hafnium diboride (No. 191), one extra Rh atom, on a B site, having kicked out the B atom; DFT-r2SCAN; magnetic moment of Rh: 0 μB; relaxation volume: 28.5 Å³; shortest Rh-B distance: 2.02 Å; shortest Rh-Hf distance: 2.62 Å